First-principles data

Task: estimate the BEEF-vdW result for a (001)-oriented surface of Ag-Al compound Ag4Al7 (space group C2/m, No. 12) (13.1 Å thick film) (remark: doubtful: it includes the strain energy of another functional's geometry).
Answer: surface energy 1.02 J/m²

Task: estimate the GGA-PBEsol result for a neutral B interstitial in LaCr6S8 (space group R-3) (30-atom cell).
Answer: largest shift of a host atom 0.128 Å

Q: What does HSE06 give for the point defect Cd_Ga in Y2Ir3GaSi4 (yttrium iridium gallium silicide) (space group P-4m2, No. 115) (1 out of 4)?
A: The substitution energy is 0.71 eV.

Task: estimate the r2SCAN+SOC result for a (101)-oriented surface of Sr5Au4Ge (strontium gold germanide) (space group P4/mmm, No. 123) (11.0 Å thick film).
Answer: work function 3.19 eV

Task: estimate the GGA-PBEsol result for Fr2ScAgCl6 (francium scandium silver chloride) (space group Fm-3m, No. 225).
Answer: energy of formation -1.83 eV per atom

Task: estimate the HISS result for the Nb-Cu-Rh compound Nb8CuRh7 (space group C2/m, No. 12) (distant pair).
Answer: density of states within about 0.4 eV of the Fermi level 0.643 states/eV per atom

Q: What does r2SCAN+D3(BJ) give for the point defect S_I in AlSeI (space group C2/m, No. 12) (1 out of 12)?
A: The calculated widest gap near the Fermi level is 2.470 eV and the calculated gap between filled and empty levels is 0.000 eV.

Task: estimate the GGA-PBEsol result for Cd4SeTe3 (space group Amm2, No. 38).
Answer: shear modulus (Hill average) 14.36 GPa, Young's modulus (Hill average) 38.83 GPa, Poisson's ratio (Hill average) 0.352, longitudinal speed of sound in a polycrystal 3.295 km/s, transverse speed of sound in a polycrystal 1.575 km/s and elastic Debye temperature 164.9 K

Task: estimate the GGA-PBEsol result for La2ZnSi (lanthanum zinc silicide) (space group P21/m, No. 11).
Answer: energy of formation -0.51 eV per atom

Task: estimate the GGA-PBEsol result for the neutral point defect v_Zr (site 2 of 2) in Zr2TaC2 (zirconium tantalum carbide) (space group C2/c, No. 15) (30 atoms per supercell, pure elements as reference).
Answer: defect formation energy 5.69 eV

Q: What does HSE12 give for the neutral point defect B_i in Ta2NbN3 (tantalum niobium nitride) (space group P63/mmc, No. 194) (supercell size: 48 atoms)?
A: The density of states within about 0.4 eV of the Fermi level is 0.217 states/eV per atom.

Q: What does mBEEF give for the point defect Te_Al in chalcopyrite copper aluminum disulfide (1 out of 8) (remark: doubtful: it includes the strain energy of another functional's geometry)?
A: The substitution energy is 5.12 eV.

Task: estimate the r²SCAN result for a (001)-oriented surface of Co-Ni-Sn compound CoNi2Sn4 (space group C2/m, No. 12) (15.0 Å thick film).
Answer: mean distance to the nearest neighbour 2.539 Å, distance between the film's outermost nuclei 13.01 Å and shortest distance between two atoms 2.486 Å

Task: estimate the GGA-PBEsol result for a (110) thin film of Eu-In compound EuIn4 (approximately 9 Å thick, with Tl on the outermost In sites).
Answer: net moment 1.41 μB per atom

Task: estimate the GGA-PBEsol result for InGa2NAs2 (space group Imm2, No. 44).
Answer: bulk modulus 84 GPa

Task: estimate the PET-OMAD-S+D3(BJ) (machine-learned potential) result for a (100)-oriented surface of In3Al2AsSb4 (space group C2, No. 5) (9.9 Å thick film).
Answer: surface energy 0.85 J/m²

Q: What does LDA give for CaIrO3 (space group Cmcm)?
A: The density of states within about 0.4 eV of the Fermi level is 0.535 states/eV per atom, the spin polarisation near the Fermi level is -5.92 % and the largest spin moment on one atom is 0.195 μB.

Task: estimate the HSE12s result for a (110)-oriented surface of Li-Pt-Al compound Li2PtAl (space group F-43m, No. 216) (12.7 Å thick film).
Answer: density of states within about 0.2 eV of the Fermi level 0.337 states/eV per atom

Task: estimate the r²SCAN result for a (110)-oriented surface of Nb5Pd4As4 (niobium palladium arsenide) (space group I4/m, No. 87) (7.4 Å thick film).
Answer: density of states within about 0.2 eV of the Fermi level 0.433 states/eV per atom

Task: estimate the HISS result for HPbOI (space group C2/m, No. 12).
Answer: calculated band gap 3.29 eV

Q: What does r²SCAN give for MgHfSn2 (space group R-3m)?
A: The lattice constant a is 3.334 Å, the lattice constant c is 28.26 Å, the density is 8.061 g/cm³, the mean distance to the nearest neighbour is 3.039 Å and the shortest distance between two atoms is 3.037 Å.

Task: estimate the rev-vdW-DF2 result for Zn2In4Se7S (space group Pm, No. 6).
Answer: volume 26.2 Å³ per atom

Q: What does r2SCAN+D4+SOC give for the Ba-Zn-Ga compound BaZnGa (space group Pnma, No. 62)?
A: The density of states within about 0.4 eV of the Fermi level is 0.632 states/eV per atom.

Q: What does PET-OMat-S (machine-learned potential) give for the neutral point defect C_i in Hf5NbAl2C4 (hafnium niobium aluminum carbide) (space group P3m1, No. 156) (36 atoms per supercell, pure elements as reference)?
A: The defect formation energy is 0.44 eV.